Relaxed structures from a DFT study of Zr on Si's site near the interface of orthorhombic Hf0.5Zr0.5O2(100) on amorphous SiO2

They can include metastable forms and reference structures, such as a clean host or a free molecule. Learned potentials proposed many of the starting structures, and made any amorphous part.

A periodic cell (Hf25O174Si36Zr26, charge -2), relaxed in r2SCAN:
261
Lattice="11.3069 0 0 0.0483 11.343 0 0 0 25.8547" pbc="T T T"
O 9.697 7.994 0.019
O 11.195 10.259 0.026
O 6.732 1.055 0.16
O 2.894 6 0.165
O 4.965 7.619 0.212
O 7.277 8.837 0.231
O 9.311 1.882 0.269
O 0.366 6.797 0.304
O 4.882 4.114 0.383
O 2.451 10.918 0.373
Zr 9.111 4.134 0.944
Zr 2.405 1.856 0.971
Hf 1.098 4.988 0.979
Hf 3.568 9.31 1.081
Zr 11.294 8.609 1.216
Zr 4.651 5.824 1.322
Zr 6.84 10.676 1.294
Hf 10.463 0.624 1.447
Hf 5.899 2.777 1.365
Hf 8.227 7.392 1.412
O 8.807 10.757 1.729
O 4.241 1.6 1.769
O 10.93 3.672 1.798
O 6.605 6.194 1.841
O 1.874 8.443 1.858
O 7.682 3.323 2.424
O 2.029 3.424 2.428
O 5.294 10.09 2.397
O 0.941 1.1 2.458
O 8.925 5.601 2.547
O 4.168 7.91 2.641
O 9.898 7.94 2.573
O 6.473 1.021 2.738
O 3.183 5.597 2.666
O 11.038 10.251 2.676
O 0.681 6.137 2.915
O 7.464 8.729 2.931
O 5.265 4.053 2.977
O 2.998 10.719 3.019
O 9.775 1.629 3.102
Zr 4.585 0.521 3.628
Zr 0.246 2.87 3.628
Zr 2.425 7.346 3.636
Zr 7.066 5.132 3.651
Zr 9.259 9.722 3.728
Hf 7.93 1.829 4.028
Hf 3.415 4.094 4.033
Hf 10.294 6.32 4.025
Hf 5.64 8.598 3.971
Hf 1.25 10.894 3.992
O 3.469 2.002 4.439
O 10.323 4.26 4.498
O 5.808 6.553 4.461
O 1.21 8.808 4.475
O 8.068 11.122 4.521
O 0.492 1.3 5.036
O 5.05 10.351 5.038
O 7.265 3.574 5.071
O 2.728 5.832 5.133
O 9.549 8.119 5.063
O 1.661 3.579 5.225
O 8.467 5.86 5.21
O 3.907 8.11 5.228
O 6.16 1.317 5.323
O 10.7 10.412 5.259
O 9.154 2.028 5.743
O 4.666 4.258 5.711
O 0.175 6.538 5.71
O 6.947 8.82 5.669
O 2.468 11.095 5.704
Zr 2.288 1.824 6.291
Zr 9.082 4.098 6.297
Zr 4.56 6.363 6.28
Zr 0.044 8.651 6.274
Zr 6.832 10.909 6.297
Hf 10.346 0.646 6.618
Hf 8.093 7.429 6.609
Hf 3.633 9.689 6.615
Hf 5.842 2.892 6.671
Hf 1.342 5.145 6.674
O 10.94 3.969 7.145
O 6.429 6.22 7.104
O 1.919 8.562 7.101
O 4.13 1.746 7.173
O 8.669 10.842 7.152
O 0.813 1.134 7.618
O 7.612 3.438 7.738
O 3.129 5.664 7.714
O 9.866 7.961 7.656
O 5.38 10.253 7.688
O 4.293 7.981 7.83
O 11.005 10.229 7.819
O 1.981 3.407 7.945
O 8.78 5.689 7.851
O 6.507 1.172 7.971
O 0.712 6.281 8.339
O 7.472 8.585 8.334
O 9.729 1.762 8.407
O 5.211 3.982 8.42
O 3.028 10.832 8.356
Zr 0.142 2.91 8.948
Zr 6.933 5.228 8.919
Zr 2.481 7.46 8.859
Zr 9.167 9.749 8.883
Zr 4.708 0.66 8.963
Hf 1.178 10.866 9.138
Hf 10.175 6.45 9.2
Hf 5.653 8.75 9.305
Hf 7.905 1.939 9.351
Hf 3.409 4.073 9.358
O 1.141 8.793 9.612
O 5.725 6.666 9.739
O 10.293 4.386 9.822
O 8.181 11.267 9.941
O 3.485 1.991 9.954
O 0.539 1.253 10.15
O 2.705 5.857 10.281
O 9.533 8.169 10.267
O 5.076 10.494 10.335
O 7.261 3.714 10.444
O 8.367 5.999 10.448
O 3.812 8.257 10.42
O 10.655 10.415 10.363
O 6.156 1.487 10.647
O 1.581 3.584 10.65
O 11.315 6.579 11.019
O 6.95 8.955 11.014
O 2.196 10.899 11.045
O 9.17 2.217 11.114
O 4.65 4.327 11.07
Zr 4.466 6.493 11.425
Zr 0.098 8.698 11.413
Zr 2.152 1.597 11.499
Zr 9.028 4.288 11.498
Hf 10.039 0.466 11.684
Zr 6.749 10.999 11.687
Hf 1.24 5.302 11.845
Hf 8.166 7.557 11.902
Hf 5.924 3.089 12.1
Hf 3.342 9.618 12.24
O 1.795 8.351 12.279
O 6.312 6.425 12.377
O 10.869 4.03 12.55
O 8.481 11.179 12.588
O 0.266 1.515 12.682
O 3.466 0.918 12.936
O 3.024 5.832 12.856
O 4.388 7.954 12.912
O 9.894 8.195 12.898
O 8.779 5.83 13.028
O 10.99 10.36 12.963
O 6.071 1.3 13.144
O 5.222 10.378 13.2
O 1.905 3.324 13.293
O 7.539 3.758 13.255
Si 0.293 2.922 13.445
O 4.546 3.428 13.613
O 7.42 8.432 13.641
Si 4.795 0.519 13.789
O 0.799 5.914 13.802
Si 10.371 9.287 14.01
Zr 5.915 7.464 14.086
Si 7.943 5.064 14.21
O 2.722 9.942 14.17
Si 2.284 6.161 14.314
Si 3.171 3.558 14.391
O 0.342 8.723 14.829
O 11.113 2.738 14.934
O 6.687 5.793 14.918
Si 1.915 8.971 15.136
O 2.911 4.941 15.198
O 2.642 7.496 15.157
O 9.273 9.625 15.164
O 4.75 0.705 15.425
O 9.004 4.876 15.445
O 2.85 2.403 15.497
O 0.397 0.297 16
Si 11.112 1.778 16.223
Si 4.095 1.869 16.368
O 9.597 7.335 16.443
O 5.06 3.182 16.55
O 9.553 1.586 16.619
Si 9.299 8.925 16.63
Si 9.532 5.738 16.71
O 1.844 9.547 16.682
Si 0.612 10.485 17.149
O 10.93 5.056 17.18
O 7.518 3.083 17.315
O 0.582 2.607 17.379
O 7.845 9.103 17.412
O 10.519 9.664 17.423
Si 6.057 3.592 17.748
O 3.672 1.431 17.881
Si 8.726 2.186 17.863
O 8.644 5.551 18.039
Si 11.144 3.796 18.186
O 6.111 5.166 18.168
O 0.945 11.304 18.511
O 8.099 0.956 18.693
O 9.754 3.113 18.723
Si 7.145 8.889 18.894
O 5.593 2.743 19.047
Si 7.391 5.792 18.989
O 5.525 9.017 19.163
Si 4.272 1.858 19.343
O 7.399 7.362 19.313
O 0.722 4.26 19.428
O 1.312 6.872 19.699
O 7.848 9.951 19.886
Si 8.493 0.063 19.977
Si 0.369 10.935 19.976
O 4.716 0.522 20.112
O 0.593 9.354 20.079
O 10.118 11.248 20.054
O 3.333 2.669 20.405
O 7.529 5.034 20.403
Si 1.207 5.417 20.415
O 3.131 8.705 20.383
Si 1.592 8.214 20.574
Si 4.738 8.768 20.594
O 2.685 5.109 20.956
O 1.022 0.429 21.143
O 5.13 4.357 21.201
O 8.033 0.85 21.283
O 5.236 7.423 21.344
Si 3.619 3.906 21.455
Si 4.712 0.15 21.695
Si 6.637 4.606 21.685
O 0.215 5.524 21.69
O 5.122 9.929 21.661
O 1.126 7.934 22.1
O 7.272 3.239 22.239
O 3.289 0.377 22.359
Si 7.271 1.645 22.434
O 5.768 1.06 22.509
Si 1.724 0.651 22.574
O 6.561 5.766 22.814
Si 0.494 6.628 22.858
Si 5.501 7.001 22.898
O 3.431 3.66 23.044
O 1.442 2.146 23.124
O 4.126 6.633 23.639
O 10.436 6.803 23.688
O 6.184 8.215 23.739
O 1.241 10.929 23.677
O 8.094 1.381 23.795
O 1.663 6.197 23.857
Si 2.537 2.853 24.149
Si 2.873 6.934 24.677
O 3.319 1.717 24.96
O 2.711 8.472 25.128
Si 7.923 1.898 25.3
Si 10.206 6.459 25.283
Si 5.888 8.665 25.256
Si 1.143 11.099 25.274
O 1.885 3.594 25.478
O 10.698 4.816 25.523
O 7.432 3.403 25.628
O 5.208 10.088 25.625
O 0.593 1.228 25.773
O 8.645 5.913 25.786

A periodic cell (Hf25O174Si36Zr26, charge -1, net moment 1 μB), relaxed in r2SCAN:
261
Lattice="11.3069 0 0 0.0483 11.343 0 0 0 25.8547" pbc="T T T"
O 9.686 7.998 0.006
O 11.186 10.273 0.027
O 6.725 1.073 0.154
O 2.881 6.011 0.171
O 4.951 7.647 0.225
O 7.266 8.848 0.245
O 9.302 1.888 0.275
O 0.346 6.79 0.316
O 4.876 4.126 0.393
O 2.442 10.921 0.372
Zr 9.108 4.131 0.947
Zr 2.412 1.85 0.962
Hf 1.093 4.981 0.956
Hf 3.557 9.306 1.065
Zr 11.293 8.615 1.197
Zr 4.645 5.841 1.312
Zr 6.83 10.699 1.275
Hf 10.458 0.62 1.438
Hf 5.903 2.787 1.358
Hf 8.228 7.407 1.4
O 8.794 10.749 1.729
O 4.246 1.603 1.771
O 10.914 3.686 1.816
O 6.6 6.2 1.849
O 1.863 8.449 1.87
O 7.683 3.327 2.422
O 2.021 3.422 2.432
O 5.309 10.091 2.396
O 0.934 1.097 2.457
O 8.897 5.617 2.573
O 4.159 7.918 2.648
O 9.907 7.935 2.56
O 6.474 1.029 2.738
O 3.195 5.593 2.669
O 11.031 10.246 2.681
O 0.693 6.128 2.925
O 5.28 4.048 2.991
O 7.477 8.689 2.951
O 3.005 10.729 3.02
O 9.779 1.626 3.102
Zr 4.59 0.519 3.626
Zr 0.255 2.865 3.625
Zr 2.423 7.341 3.63
Zr 7.061 5.127 3.655
Zr 9.267 9.707 3.731
Hf 7.94 1.822 4.022
Hf 3.421 4.093 4.032
Hf 10.303 6.311 4.02
Hf 5.644 8.602 3.962
Hf 1.251 10.894 3.987
O 3.484 2.001 4.444
O 10.319 4.247 4.5
O 5.816 6.542 4.453
O 1.227 8.802 4.486
O 8.079 11.108 4.513
O 0.497 1.296 5.031
O 5.057 10.349 5.028
O 7.285 3.568 5.056
O 2.744 5.829 5.132
O 9.559 8.104 5.056
O 1.671 3.57 5.227
O 8.466 5.84 5.212
O 3.929 8.096 5.24
O 6.174 1.308 5.328
O 10.71 10.393 5.269
O 9.155 2.021 5.749
O 4.677 4.262 5.711
O 0.177 6.53 5.712
O 6.949 8.818 5.665
O 2.47 11.096 5.704
Zr 2.296 1.819 6.298
Zr 9.098 4.093 6.308
Zr 4.567 6.367 6.295
Zr 0.066 8.641 6.288
Zr 6.844 10.904 6.298
Hf 10.352 0.641 6.624
Hf 8.107 7.437 6.6
Hf 3.64 9.691 6.616
Hf 5.852 2.894 6.673
Hf 1.358 5.151 6.68
O 10.944 3.973 7.146
O 6.429 6.226 7.094
O 1.923 8.567 7.115
O 4.132 1.747 7.17
O 8.669 10.836 7.157
O 0.822 1.137 7.605
O 9.879 7.963 7.642
O 7.624 3.44 7.722
O 3.147 5.672 7.705
O 5.393 10.254 7.667
O 8.775 5.7 7.839
O 4.285 7.988 7.829
O 11.017 10.23 7.828
O 1.987 3.41 7.937
O 6.517 1.176 7.974
O 0.736 6.27 8.342
O 7.491 8.575 8.319
O 9.752 1.754 8.408
O 5.236 3.965 8.422
O 3.047 10.826 8.359
Zr 6.949 5.232 8.934
Zr 2.51 7.451 8.908
Zr 9.194 9.736 8.905
Zr 4.736 0.661 8.974
Zr 0.167 2.904 8.96
Hf 10.187 6.444 9.202
Hf 1.204 10.844 9.154
Hf 5.672 8.736 9.299
Hf 7.927 1.933 9.363
Hf 3.425 4.076 9.373
O 1.167 8.784 9.627
O 5.715 6.644 9.669
O 10.3 4.367 9.802
O 8.218 11.267 9.939
O 3.5 1.985 9.955
O 0.577 1.238 10.128
O 9.548 8.158 10.245
O 2.732 5.845 10.275
O 5.115 10.496 10.285
O 7.304 3.709 10.421
O 8.403 5.974 10.408
O 3.858 8.233 10.446
O 10.68 10.401 10.371
O 6.173 1.486 10.642
O 1.594 3.567 10.628
O 11.308 6.548 11.01
O 6.953 8.954 10.981
O 9.187 2.213 11.12
O 4.645 4.275 11.064
O 2.244 10.898 11.065
Zr 0.068 8.665 11.439
Zr 2.18 1.577 11.503
Zr 9.052 4.301 11.507
Zr 4.571 6.454 11.498
Hf 10.037 0.447 11.695
Zr 6.741 10.991 11.696
Hf 1.271 5.303 11.847
Hf 8.077 7.524 11.954
Hf 5.937 3.099 12.137
O 6.385 6.297 12.218
O 1.787 8.284 12.253
Hf 3.349 9.523 12.258
O 10.892 4.015 12.516
O 8.474 11.174 12.584
O 0.294 1.505 12.656
O 3.046 5.829 12.854
O 9.869 8.182 12.901
O 3.481 1.026 12.952
O 8.819 5.804 13.018
O 4.465 7.93 12.964
O 10.976 10.338 12.959
O 6.086 1.303 13.147
O 5.182 10.413 13.144
O 7.568 3.752 13.241
O 1.921 3.327 13.273
Si 0.311 2.913 13.429
O 4.572 3.457 13.625
O 7.367 8.418 13.621
Si 4.791 0.541 13.791
O 0.813 5.901 13.78
Si 10.353 9.268 14.022
O 2.694 9.928 14.135
Si 7.925 5.085 14.195
Si 2.293 6.156 14.313
Si 3.183 3.557 14.394
Zr 5.864 7.611 14.388
O 0.339 8.711 14.818
O 11.104 2.73 14.904
O 6.654 5.818 14.851
O 2.626 7.494 15.147
Si 1.909 8.969 15.142
O 2.904 4.934 15.197
O 9.262 9.628 15.164
O 4.747 0.705 15.419
O 8.962 4.902 15.448
O 2.851 2.396 15.486
O 0.396 0.31 15.992
Si 11.102 1.787 16.211
Si 4.089 1.861 16.374
O 9.579 7.351 16.445
O 9.543 1.598 16.602
O 5.05 3.175 16.553
Si 9.287 8.942 16.644
Si 9.502 5.756 16.717
O 1.845 9.566 16.67
Si 0.613 10.5 17.144
O 10.903 5.065 17.166
O 7.507 3.085 17.311
O 0.573 2.627 17.355
O 10.53 9.673 17.412
O 7.87 9.155 17.45
Si 6.047 3.589 17.753
O 3.659 1.424 17.882
Si 8.715 2.186 17.853
O 8.626 5.565 18.051
Si 11.126 3.806 18.171
O 6.092 5.159 18.174
O 0.939 11.313 18.511
O 8.094 0.952 18.678
O 9.746 3.111 18.713
Si 7.114 8.912 18.893
O 5.583 2.734 19.049
Si 7.362 5.811 18.987
O 5.498 9.052 19.185
Si 4.261 1.853 19.343
O 7.356 7.38 19.306
O 0.709 4.268 19.414
O 1.294 6.879 19.702
O 7.811 9.965 19.912
Si 8.476 0.066 19.97
Si 0.351 10.94 19.969
O 4.7 0.521 20.124
O 0.574 9.36 20.085
O 10.102 11.249 20.053
O 3.32 2.669 20.402
O 7.51 5.058 20.408
Si 1.192 5.419 20.405
O 3.109 8.716 20.402
Si 1.574 8.221 20.576
Si 4.717 8.785 20.603
O 2.665 5.11 20.96
O 1.01 0.434 21.139
O 5.114 4.365 21.204
O 8.029 0.881 21.269
Si 3.605 3.909 21.445
O 5.213 7.434 21.351
Si 4.701 0.158 21.706
Si 6.621 4.619 21.682
O 0.202 5.518 21.687
O 5.087 9.932 21.694
O 1.108 7.934 22.106
O 7.256 3.256 22.251
O 3.281 0.411 22.376
Si 7.263 1.66 22.421
O 5.766 1.063 22.517
Si 1.71 0.657 22.564
O 6.537 5.77 22.825
Si 0.477 6.624 22.847
Si 5.486 7.008 22.895
O 3.416 3.663 23.04
O 1.419 2.143 23.139
O 4.112 6.653 23.655
O 10.42 6.792 23.687
O 6.181 8.214 23.747
O 1.233 10.932 23.674
O 8.092 1.394 23.788
O 1.636 6.198 23.87
Si 2.526 2.854 24.137
Si 2.85 6.939 24.672
O 3.312 1.728 24.968
O 2.682 8.474 25.146
Si 7.922 1.91 25.285
Si 10.197 6.455 25.276
Si 5.882 8.677 25.252
Si 1.137 11.108 25.264
O 1.878 3.593 25.482
O 10.688 4.807 25.52
O 7.434 3.415 25.632
O 5.207 10.104 25.624
O 0.588 1.234 25.78
O 8.642 5.909 25.808

A periodic cell (Hf25O174Si36Zr26, charge +1, net moment 1 μB), relaxed in r2SCAN:
261
Lattice="11.3069 0 0 0.0483 11.343 0 0 0 25.8547" pbc="T T T"
O 11.172 10.266 0.035
O 2.83 5.993 0.059
O 6.726 1.089 0.162
O 4.712 7.773 0.227
O 9.299 1.904 0.289
O 0.341 6.777 0.284
O 7.161 8.821 0.269
O 2.436 10.855 0.332
O 4.862 4.184 0.408
Zr 9.091 4.139 0.95
Zr 2.417 1.856 0.978
Hf 1.058 4.966 0.966
Zr 11.312 8.597 1.191
Zr 4.608 5.928 1.267
Zr 6.855 10.732 1.28
Hf 10.468 0.623 1.433
Hf 5.892 2.825 1.353
Hf 8.218 7.423 1.391
Hf 3.639 9.537 1.356
O 1.947 8.445 1.744
O 8.802 10.746 1.714
O 4.254 1.605 1.796
O 10.9 3.702 1.835
O 6.55 6.253 1.831
O 2.011 3.433 2.449
O 7.676 3.352 2.424
O 0.949 1.098 2.468
O 5.362 10.142 2.48
O 3.174 5.617 2.607
O 8.863 5.646 2.578
O 9.912 7.949 2.552
O 6.497 1.065 2.74
O 4.181 7.959 2.735
O 11.046 10.249 2.675
O 0.684 6.174 2.905
O 5.279 4.048 3.012
O 7.494 8.692 2.977
O 3.033 10.738 3.015
O 9.786 1.628 3.104
Zr 0.251 2.879 3.639
Zr 2.417 7.347 3.635
Zr 4.666 0.591 3.693
Zr 7.045 5.144 3.655
Zr 9.274 9.718 3.728
Hf 7.961 1.85 4.024
Hf 3.422 4.116 4.013
Hf 10.29 6.333 4.018
Hf 5.684 8.61 4.026
Hf 1.24 10.921 4.003
O 1.242 8.821 4.449
O 3.487 2.026 4.452
O 10.322 4.27 4.502
O 5.835 6.558 4.486
O 8.082 11.126 4.518
O 0.498 1.313 5.037
O 7.29 3.592 5.059
O 2.756 5.846 5.099
O 9.565 8.123 5.06
O 5.063 10.375 5.062
O 1.675 3.588 5.234
O 8.472 5.859 5.23
O 6.159 1.333 5.315
O 3.946 8.111 5.284
O 10.731 10.411 5.26
O 4.67 4.279 5.713
O 0.196 6.556 5.695
O 6.964 8.845 5.705
O 2.481 11.113 5.697
O 9.158 2.043 5.754
Zr 2.304 1.84 6.308
Zr 9.096 4.113 6.316
Zr 4.571 6.379 6.311
Zr 0.068 8.655 6.283
Zr 6.852 10.934 6.318
Hf 10.357 0.66 6.626
Hf 8.117 7.447 6.624
Hf 3.653 9.712 6.631
Hf 5.847 2.924 6.679
Hf 1.354 5.165 6.673
O 6.429 6.25 7.125
O 1.926 8.593 7.108
O 4.138 1.766 7.186
O 10.946 3.996 7.151
O 8.676 10.858 7.167
O 0.824 1.154 7.598
O 9.892 7.977 7.65
O 7.621 3.461 7.726
O 3.133 5.693 7.697
O 5.408 10.271 7.695
O 11.017 10.246 7.818
O 1.993 3.425 7.949
O 8.776 5.716 7.868
O 4.295 8.001 7.85
O 6.524 1.192 7.969
O 0.728 6.282 8.339
O 7.503 8.587 8.346
O 9.761 1.776 8.411
O 5.231 3.996 8.422
O 3.056 10.853 8.367
Zr 6.945 5.248 8.946
Zr 2.499 7.476 8.892
Zr 9.203 9.752 8.905
Zr 4.747 0.674 8.986
Zr 0.172 2.925 8.962
Hf 1.202 10.86 9.139
Hf 10.2 6.458 9.217
Hf 5.675 8.756 9.319
Hf 7.936 1.946 9.36
Hf 3.426 4.087 9.386
O 1.149 8.792 9.613
O 5.743 6.669 9.738
O 10.307 4.389 9.826
O 3.532 2.011 9.998
O 8.231 11.28 9.958
O 0.609 1.263 10.108
O 2.723 5.864 10.275
O 9.551 8.174 10.263
O 5.107 10.511 10.32
O 7.31 3.718 10.417
O 8.388 5.991 10.447
O 3.837 8.261 10.425
O 10.686 10.423 10.366
O 6.184 1.493 10.631
O 1.603 3.579 10.645
O 11.322 6.571 11.027
O 6.966 8.965 11.008
O 9.185 2.219 11.125
O 4.688 4.346 11.059
O 2.196 10.896 11.053
Zr 0.105 8.701 11.442
Zr 2.171 1.575 11.507
Zr 9.05 4.297 11.517
Zr 4.476 6.515 11.457
Hf 10.014 0.443 11.698
Zr 6.749 10.994 11.71
Hf 1.245 5.295 11.867
Hf 8.165 7.56 11.926
Hf 5.92 3.078 12.108
O 1.807 8.347 12.272
Hf 3.33 9.64 12.318
O 6.319 6.473 12.372
O 10.878 4.009 12.549
O 0.284 1.495 12.623
O 8.472 11.169 12.611
O 3.473 0.832 12.927
O 3.037 5.818 12.852
O 4.38 7.961 12.938
O 9.903 8.18 12.9
O 8.779 5.809 13.024
O 10.979 10.343 12.969
O 6.062 1.284 13.128
O 7.524 3.76 13.222
O 5.256 10.352 13.229
O 1.904 3.279 13.289
Si 0.29 2.879 13.44
O 4.519 3.375 13.57
O 7.437 8.444 13.639
Si 4.809 0.495 13.816
O 0.818 5.886 13.803
Si 10.376 9.265 14.035
Zr 5.92 7.508 14.119
Si 7.92 5.057 14.21
O 2.718 9.917 14.217
Si 2.303 6.129 14.328
Si 3.168 3.51 14.4
O 0.355 8.68 14.816
O 11.07 2.631 14.897
O 6.653 5.801 14.877
O 2.926 4.899 15.19
O 2.66 7.463 15.163
Si 1.914 8.927 15.18
O 9.283 9.611 15.178
O 4.764 0.685 15.437
O 8.956 4.846 15.444
O 2.856 2.351 15.49
O 0.374 0.217 16.027
Si 11.081 1.699 16.216
Si 4.099 1.845 16.39
O 9.562 7.303 16.402
O 5.057 3.163 16.542
O 9.524 1.53 16.617
Si 9.28 8.889 16.642
Si 9.515 5.711 16.704
O 1.831 9.48 16.719
O 10.921 5.014 17.113
Si 0.597 10.417 17.19
O 0.576 2.554 17.328
O 7.512 3.066 17.311
O 7.823 9.083 17.403
O 10.509 9.589 17.453
Si 6.055 3.587 17.743
O 3.672 1.418 17.899
Si 8.716 2.163 17.862
Si 11.15 3.759 18.125
O 6.119 5.166 18.135
O 8.661 5.541 18.055
O 0.947 11.206 18.557
O 8.081 0.952 18.71
O 9.768 3.091 18.692
Si 7.128 8.882 18.892
Si 7.387 5.785 18.979
O 5.577 2.766 19.054
O 5.507 9.027 19.157
O 0.78 4.241 19.322
O 7.376 7.354 19.306
Si 4.271 1.865 19.359
O 1.323 6.874 19.679
O 7.833 9.939 19.885
Si 8.474 0.051 19.985
Si 0.345 10.9 20.026
O 4.725 0.539 20.138
O 10.1 11.233 20.067
Si 1.167 5.397 20.343
O 0.559 9.33 20.262
O 3.328 2.671 20.422
O 7.505 5.022 20.394
O 3.119 8.708 20.407
Si 1.601 8.175 20.616
Si 4.729 8.786 20.586
O 2.587 5.078 21.026
O 1 0.46 21.149
O 5.083 4.425 21.217
O 8.007 0.837 21.294
O 5.236 7.439 21.333
Si 3.591 3.911 21.467
O 0.054 5.501 21.529
Si 4.706 0.153 21.713
Si 6.611 4.616 21.674
O 5.106 9.929 21.673
O 7.213 3.239 22.242
O 1.218 7.764 22.154
O 3.278 0.377 22.382
Si 7.249 1.646 22.431
Si 1.711 0.649 22.568
O 5.758 1.04 22.56
O 6.573 5.786 22.812
Si 0.418 6.469 22.774
Si 5.484 6.987 22.866
O 3.451 3.628 23.067
O 1.432 2.129 23.169
O 4.083 6.514 23.535
O 1.557 5.801 23.716
O 10.418 6.742 23.67
O 1.224 10.916 23.672
O 8.098 1.412 23.794
O 6.033 8.211 23.795
Si 2.541 2.835 24.157
Si 2.748 6.629 24.432
O 2.332 8.209 24.757
O 3.327 1.717 25.004
Si 7.923 1.926 25.287
Si 10.182 6.45 25.265
Si 5.755 8.72 25.291
Si 1.12 11.095 25.258
O 1.888 3.569 25.518
O 10.668 4.795 25.531
O 7.421 3.428 25.639
O 5.159 10.176 25.713
O 0.598 1.222 25.794
O 8.63 5.917 25.811
O 9.682 8.003 25.852
